Calculated properties

orthorhombic Ra3ZnTe4 (Pnma, orthorhombic) by r2SCAN+rVV10 => magnetization M 0.00 Bohr magnetons per atom